Calculated properties

Q: What does PBEsol on HSE06 geometries give for rhenium substituting for titanium (ReTi) in rutile TiO2 in P4_2/mnm (charge 0, spin 3/2, about D2h symmetry, nucleus: O with 2 Ti at 1.95 Å and 1 Re at 2.00 Å, 2.0 Å from the atom with the most spin, mean of 4 alike) (remark: the sign means little, as η is near 1)?
A: The eQV_zz/h at the ¹⁷O nucleus is 1.95 MHz.

Q: What does harmonic transition-state theory on rev-vdW-DF2 give for the reaction CH3CH2OH* → CH3CHOH* + H* on Rh(111) precovered with 1.9 (EtCp) per nm² (1.57 nm² cell) (remark: this method missed its lab check on clean surfaces' barriers; any barrier to entering the layer is left out)?
A: The log10 of the reactive sticking probability at 300 °C, assuming no blocking by the layer is -3.4.

Task: estimate the LAK on r2SCAN geometries result for an O atom (bonded to 1 In and 2 Ga; 3.24 Å from the defect) at interstitial H (charge -1; as a hydroxyl; nearest metals Ga at 2.4 Å, Ga at 2.5 Å, In at 2.6 Å, Ga at 3.0 Å and Ga at 3.1 Å) in indium gallium oxide (amorphous, 1 In per 5 Ga) (remark: such values missed their lab check; a learned potential made the glass; metals trap two of the electrons, and in HSE06 such forms are almost never as stable as charge +1).
Answer: ¹⁷O C_Q 4.87 MHz

Task: estimate the r²SCAN result for a C dangling bond (backed by three Si) near the interface of Al2O3 on 4H-SiC(0001) (0.9 Å into the 4H-SiC from interface 2, the C face, (000-1), of 4H-SiC against Al2O3, total charge 0, reaction: C-H + H′2 → C-H′ + HH′) (remark: one path at one site in one model; the same calculation in HSE06 missed its lab check).
Answer: forward activation energy 1.51 eV, activation energy of the reverse reaction 1.51 eV and total-energy change from initial to final state -0.01 eV

Task: estimate the LAK with a full core hole on r2SCAN geometries result for an O atom (neighbours Ga at 1.86 Å (which has 4 O), Ga at 1.92 Å (4 O), Ga at 1.95 Å (3 O); 2.98 Å from the defect) at an O vacancy (charge 0; the missing O was bonded to 2 Ga and 1 Zn; nearest metals Ga at 1.6 Å, Ga at 1.7 Å, Zn at 1.8 Å, Ga at 3.7 Å and Zn at 3.9 Å) in amorphous In-Ga-Zn oxide (In:Ga:Zn = 1:3:2) (1 eV broadening, energy scale calibrated to ZnO's measured peak) (remark: such values missed their lab check; a learned potential made the glass).
Answer: oxygen K-edge XAS onset (0.25 Mb cross-section threshold) 532.40 eV, center of mass of the O K-edge XAS spectrum between 528 and 548 eV 538.73 eV, O K-edge NEXAFS peak position (1st of 3) 534.6 eV, E_peak (O K-edge XAS, 2nd of 3 peaks) 537.7 eV and energy of the 3rd of 3 peaks in the O K-edge XAS spectrum 547.2 eV

Task: estimate the rev-vdW-DF2 result for I* on Si-terminated tetragonal MoSi2(112) pre-covered with 1.8 C6H6 nm⁻² (slab cell with a surface area of 1.65 nm²) (remark: an adsorbed state may be short-lived).
Answer: net atoms-in-molecules (AIM) charge of the adsorbate -0.46 e, change in work function due to adsorption 0.25 eV and highest harmonic wavenumber of the adsorbate 114 cm^-1

Q: What does r²SCAN give for diffusion of the pair of substitutional Al and a vacancy on Si sites along the Σ11 (113)[1-10] symmetric tilt grain boundary in fluorite CoSi2 (remark: not checked against measurements)?
A: The energy of the defect at the boundary minus that of the same defect in bulk CoSi2 is -2.40 eV.

Task: estimate the PBEsol result for InAs in F-43m (under uniaxial strain perpendicular to (100), in-plane lattice parameters fixed) (remark: not checked against measurements).
Answer: ideal strength under uniaxial strain (first maximum of the true stress) 14.3 GPa and ε_eng at peak tensile stress 39 %

Task: estimate the rev-vdW-DF2 result for B2H6/Ti(0001), clean surface (coverage 0.84 per nm², reacted: split into BH2 (on Ti), BH3 (on Ti) and H (on Ti), 3 B-H bonds opened) (remark: the program warned about an electronic state).
Answer: length of the shortest adsorbate-to-surface B-Ti bond 2.18 Å

Q: What does RPBE on r2SCAN geometries give for vacancy-assisted bismuth migration in TiN in Fm-3m (occupying the N lattice site, associated with a missing N atom) (remark: not checked against measurements; activation energies built on it missed their lab check)?
A: The activation energy for migration in three dimensions is 2.61 eV and the maximum saddle-point energy of the dopant-moving jumps, with the lowest dopant–vacancy pair as zero is 1.85 eV.

Q: What does RPBE on r2SCAN+rVV10 geometries give for a metal–ferroelectric–metal stack (P4mm PbTiO3 (001) film, IrO2 (110) electrodes with O termination, short-circuited) (11 cation planes thick, ending in PbO, rutile IrO2 strained to fit the film, single domain) (remark: the same calculation in r2SCAN+rVV10 missed its lab check; an electrode reconstructed; an interface reacted; includes any change in the interface's bonding)?
A: The electron barrier change ΔΦn upon polarization switching (away from the electrode minus toward it) is 0.37 eV.

Task: estimate the RPBE//rev-vdW-DF2 result for the reaction Si3H8* → SiH3SiH2SiH2* + H* on Si-terminated Mo3Si(110) precovered with 8.9 Si per nm² (1.35 nm² cell) (remark: not checked against measurements).
Answer: reaction energy with each species adsorbed separately -0.59 eV

Q: What does HSE06 give for platinum substituting for zinc (PtZn) in ZnO (net spin moment: 1 μB for charge +1, 0 μB for charge 0) (remark: the spin is unsure; such values missed their lab check)?
A: The relaxation energy in charge state +1, from the equilibrium geometry of charge state 0 is 1.05 eV, the dimensionless Huang–Rhys coupling constant S for the defect relaxing in charge state +1 from its charge 0 geometry is 31, the ħΩ (charge +1, +1/0 configuration coordinate) is 31 meV, the relaxation energy in charge state 0, from the equilibrium geometry of charge state +1 is 1.03 eV, the dimensionless Huang–Rhys coupling constant S for the defect relaxing in charge state 0 from its charge +1 geometry is 40 and the ħΩ (charge 0, +1/0 configuration coordinate) is 22 meV.

Task: estimate the r2SCAN+rVV10 result for a Cl atom (bonded to Al; accepting 2 H bonds from O) of intact adsorbed AlEt2Cl on (101)-oriented α-cristobalite SiO2 with a single-silanol surface concentration of 4.9 × 10¹⁴ cm⁻² (adsorption density 0.61 nm⁻²).
Answer: d(Cl–Al) 2.22 Å, minimum H-to-acceptor distance in H-bonds accepted from oxygen donors 2.24 Å and height above the topmost non-hydrogen atom of the adsorbate-free surface 1.9 Å

Q: What does a mean-field microkinetic model on RPBE//rev-vdW-DF2 (worse than guessing on published processes) give for thermal ALD of Ni on Ni(111) from NiCl2, then HI, then H2 (doses: 10 Pa for 2 s then 100 Pa for 10 s then 100 Pa for 10 s, with 5 s purges) (remark: this model missed its lab check; growth may be false or begin too cold, as the functionals may put it too far downhill; self-limited growth)?
A: The net number of Ni atoms deposited per unit area per cycle at 100 °C is 0.70 atoms/nm² and the net number of Ni atoms deposited per unit area per cycle at 200 °C is 0.25 atoms/nm².

Q: What does r2SCAN+rVV10 give for a surface Pd atom (bonded to H and 9 Pd; level with the adsorbate-free surface's top heavy atom; one of 3 alike) beside adsorbed atomic H on clean (111) surface of palladium (adsorption density 0.95 nm⁻²)?
A: The d(Pd–H) is 1.80 Å, the lower end of the Pd–Pd bond-length range is 2.73 Å and the maximum Pd–Pd bond length is 2.81 Å.

Task: estimate the r²SCAN result for germanium at the Σ5 (310)[001] symmetric tilt grain boundary in fcc iridium (1 solute atom per 0.94 nm²) (remark: this method missed its lab check).
Answer: segregation energy at the most stable site, relative to a substitutional site in bulk Ir (negative = favorable segregation) -0.86 eV

Q: What does HSE06 give for an O vacancy near the interface of ZrO2/SiO2 on the (001) surface of Si (interface 3, second contact of SiO2 with ZrO2, 2.7 Å into a-SiO2, Si/Zr coordination 1/1) (remark: one site in one model; includes a wider rearrangement of the stack; this method missed its lab check)?
A: The Hubbard U of the defect level, U_eff, with q = +1 as the middle charge state is 0.05 eV.

Task: estimate the LAK on r2SCAN geometries result for an O atom (bonded to 2 In and 2 Ga; 2.66 Å from the defect) at an O vacancy (charge 0; the missing O was bonded to 1 In and 2 Ga; nearest metals In at 1.3 Å, Ga at 1.8 Å, Ga at 2.4 Å, In at 3.3 Å and Zn at 3.5 Å) in a-In–Ga–Zn–O with cation ratio In:Ga:Zn = 2:3:1 (remark: such values missed their lab check; a learned potential made the glass; the sign means little, as η is near 1).
Answer: ¹⁷O C_Q -2.51 MHz

Q: What does ωB97X-D3(BJ) give for gaseous Ga(CH3)I2?
A: The permanent dipole moment is 2.18 D.

Task: estimate the r²SCAN result for the hydrogen–chlorine complex (H_i–Cl_Te) in ZnTe (charge 0, C2v symmetry, local vibrational mode: the 3rd highest of 4, a bend or wag of H across its bonds to Zn and Zn).
Answer: proportion of the vibrational mode's kinetic energy localised on the hydrogen of the defect 0.99 and tilt of the defect H atom's oscillation direction away from ⟨110⟩ 0 °

Q: What does HSE06 on r2SCAN+rVV10 geometries give for polar orthorhombic (Pca21) ZrO2 ((011) orientation, +3% biaxial strain, uniform P reversal, +P → tetragonal → -P) (remark: not checked against measurements; the tetragonal structure is distorted)?
A: The ferroelectric switching barrier is 33.2 meV per formula unit.

Q: What does PBEsol on rescaled r2SCAN geometries give for cleavage through a sheet of Fe on Mo sites in the (100) plane of Mo in Im-3m (2.52 Fe atoms/nm² (1 per 4 primitive surface cells), charge-neutral supercell, cleaved between atomic layers 1.58 Å apart) (remark: the same calculation in r2SCAN missed its lab check; may be of another magnetic state; not fully relaxed)?
A: The segregation energy per Fe atom from the bulk to the relaxed fracture surface (negative for an embrittler) is -0.95 eV and the relative shift of the relaxed separation work from the pure-crystal value is -5.5 %.

Task: estimate the r2SCAN+rVV10 result for the reaction Cu* + H(Me2amd)(g) → Cu(Me2amd)* + H* (on O) (Me2amd = N,N'-dimethylacetamidinate) at a top Cu atom (originally bonded to 3 O) on bare CuO(111) surface (1.39 nm² slab cell) (remark: not checked against measurements; r2SCAN+rVV10 distorts this crystal's cell).
Answer: ΔE_uptake of the ligand -2.39 eV

Q: What does r²SCAN give for a Ga atom (bonded to 4 O at 1.82 to 1.99 Å) in amorphous In-Ga oxide (In:Ga = 1:2) (defect-free, quenched sample 4) (remark: such values missed their lab check; a learned potential made the glass)?
A: The ⁷¹Ga quadrupole coupling constant (C_Q) is -28.1 MHz and the asymmetry parameter η of the electric field gradient tensor is 0.53.

Task: estimate the RPBE result for Al diffusion along the coincidence interface of Cu(111) with W(110) (matched at 10:8 surface cells, rotated by 5.3°, W strained by -0.3% and -2.3%) (remark: the same calculation in r2SCAN missed its lab check; an idealized interface).
Answer: E_seg relative to the most stable bulk Cu site (negative = bound) -0.23 eV

Q: What does LAK with a full core hole on r2SCAN geometries give for an O atom (neighbours Ga at 1.95 Å (which has 5 O), Zn at 2.09 Å (5 O), In at 2.11 Å (5 O), In at 2.15 Å (6 O)) in amorphous In-Ga-Zn oxide (In:Ga:Zn = 2:2:1) (defect-free, quenched sample 6, 1 eV broadening, energy scale calibrated to ZnO's measured peak) (remark: not checked against measurements; a learned potential made the glass)?
A: The cross section at the 1st of 2 maxima in the O K-edge NEXAFS spectrum is 1.07 Mb and the O K-edge XANES peak height (absolute cross section, 2nd of 2 peaks) is 0.94 Mb.

Q: What does r2SCAN ΔSCF on r2SCAN+rVV10 geometries give for a C atom (in C9H21O3Ti; bonded to H, O and 2 C; C-O 1.44 Å, C-C 1.51 to 1.52 Å; one of 2 alike) of the adsorbed product of the step O-H* + Ti(OiPr)4 → O-Ti(OiPr)3* + iPrOH on OH-terminated β-Ga2O3(010) with 5.8 terminal and 5.8 bridging hydroxyls per nm² (adsorption density 0.73 nm⁻²) (remark: its lab check passed, but had no case like this; the product may have lower forms)?
A: The EB(C 1s) (adsorbate-free surface E_vac = 0, calibrated to one experimental line) is 291.20 eV.

Q: What does r2SCAN ΔSCF on r2SCAN+rVV10 geometries give for a C atom (bonded to 3 H and C; one of 12 alike) of intact adsorbed Hf(OtBu)4 on clean (111) surface of copper (adsorption density 0.67 nm⁻²) (remark: not checked against measurements)?
A: The initial-state part of the C 1s shift (relative to C bonded to 3 H and C in gaseous Hf(OtBu)4, after adding the adsorbate-free surface's work function) is 1.13 eV.

Q: What does RPBE//r2SCAN+rVV10 give for the ligand transfer F* + B(CH3)3 → CH3* + BF(CH3)2, which hands CH3 to a top Li atom (originally bonded to 5 F) on LiF(100) surface (1.18 nm² slab cell) (remark: not checked against measurements; the ligand ends on another atom)?
A: The ΔE_rxn (separated reactants → separated products) is 2.03 eV.

Task: estimate the LAK on r2SCAN geometries result for an O atom (bonded to 1 In and 2 Ga; 3.01 Å from the defect) at an O vacancy holding two H (charge +2; as one H on metal and a hydroxyl; the missing O was bonded to 1 In, 1 Ga and 1 Zn; nearest metals Ga at 2.1 Å, Zn at 2.2 Å, In at 2.7 Å, Ga at 2.8 Å and Zn at 3.1 Å) in amorphous In-Ga-Zn oxide (In:Ga:Zn = 1:4:1) (remark: such values missed their lab check; a learned potential made the glass).
Answer: ¹⁷O C_Q 6.15 MHz

Task: estimate the r2SCAN + one-dimensional multiphonon theory with HSE06 coupling result for iridium substituting for titanium (IrTi) in tetragonal SrTiO3 (net spin moment: 1 μB for charge 0, 0 μB for charge -1) (remark: the carrier changes its orbital on the way; depends on the cell's size; may include a distortion of the host itself; such values missed their lab check badly, and real capture can be far faster).
Answer: direct NMP electron capture cross section, 300 K, charge state 0 4.2e-16 cm²